Simulation summary

PBE0 run on monoclinic KEuPSe4 (P21/m, No. 11) finished: spin moment at the Eu site = 6.93 μ_B